Calculated properties

1. slab of Ge(110) whose top-layer atoms are each capped with one H, etch step (*Ge)(*GeH)2Ge• + CF4(g) → (*Ge)(*GeH)2GeF + CF3(g) (the dangling bond taking F from CF4), cell area 1.36 nm²: r²SCAN+rVV10 d(Ge–F) of the new bond in the product 1.78 Å